DFT results

Si(CN2)2 in Pn-3m | BSE on r2SCAN | linear dichroism of the C K edge: 0.00 Mb | depth of the C K edge's first peak under the conduction band by the Bethe-Salpeter equation: 4.9 eV